Computed values

thermal ALD of Ru on Ru(0001) from Ru(EtCp)(dmpd), then O2, then NH3 (doses: 10 Pa for 2 s then 100 Pa for 10 s then 100 Pa for 10 s, with 5 s purges, dmpd: 2,4-dimethylpentadienyl) was studied in a mean-field microkinetic model on rev-vdW-DF2 (worse than guessing on published processes) (remark: this model missed its lab check; the model has no sink for the precursor's carbon, so any that stays limits growth; no growth of Ru, with solid RuO2 favoured; that may be false, as this functional puts deposition too far uphill), where its net growth per cycle (GPC) of Ru at 100 °C equals 0.00 atoms/nm² and its net growth per cycle (GPC) of Ru at 200 °C equals 0.00 atoms/nm².